Computed values

## gaseous Mo(EtCp)2H2
PBE0-D3(BJ) results
electric dipole moment: 0.93 D
HOMO level: -4.85 eV
calculated frontier orbital energy gap: 4.59 eV
zero-point vibrational energy (ZPVE): 783.4 kJ mol⁻¹
standard absolute molar entropy, 298 K: 498 J/(mol K)
calculated harmonic wavenumber of the strongest IR absorption band: 3029 cm-1

## alpha-quartz SiO2 [P3221, trigonal], B interstitial, charge-state-specific ground-state geometry
HSE06 results
remark: a doubtful state; not checked against measurements
formation enthalpy change ΔH_f of the defect (q = +3, E_F = E_VBM) at -1.5% hydrostatic volumetric strain: -36 meV
formation enthalpy change ΔH_f of the defect (q = +3, E_F = E_VBM) at +1.5% hydrostatic volumetric strain: 53 meV
E_form(ε_biax = -2%) − E_form(ε_biax = 0), (001) plane, q = +3, E_F = E_V: -104 meV
strain-induced shift in formation energy for the lowest-energy defect orientation, uniaxial stress along [100], -1% strain, q = +3, E_F = E_VBM: -27 meV
strain-induced shift in formation energy for the lowest-energy defect orientation, uniaxial stress along [100], +1% strain, q = +3, E_F = E_VBM: 64 meV

## ionizing collision of an electron with a free GeF(NH2)2 molecule producing Ge(NH2)2 + F⁺ + 2e
CCSD(T)//ωB97X-D3(BJ) results
remark: not checked against measurements
0 K thermochemical threshold energy: 20.59 eV

## amorphous Al2O3 with 7.2 OH per nm², WCl5 adsorbed on a full inhibitor layer of acetic acid (bound by AcOH + OH* → C2H3O2* + H2O; 5.4 per nm²), less one molecule per cell,, 1.11 nm² cell, gas at 10 Pa
transition-state theory on HSE06-D3(BJ)//r2SCAN+rVV10 results
remark: not checked against measurements; one patch of a glass that a learned potential made; the reference layer relaxed to a lower form; the slab has a lower form; with estimated vibrations
log₁₀ of the equilibrium fractional surface coverage of the undissociated molecule at 400 °C, reactions excluded: -2.3